{"formula": "NiTiCl6", "sg": "R3, no. 146", "case": "under biaxial strain of -1.5% in the (0001) plane", "xc": "rev-vdW-DF2", "theoretical electronic band gap [eV]": 1.14}
{"formula": "ZnGaAlSe4", "sg": "I-4", "case": "at 0.5 GPa", "xc": "HSE06@PBE", "theoretical electronic band gap [eV]": 2.92}
{"formula": "Sr2ZrHfO6", "sg": "P4/mmm, no. 123", "xc": "GGA-PBE", "theoretical electronic band gap [eV]": 3.43}
{"formula": "Na2TeO3", "sg": "Pma2, no. 28", "xc": "HSE06@PBE", "theoretical electronic band gap [eV]": 3.62}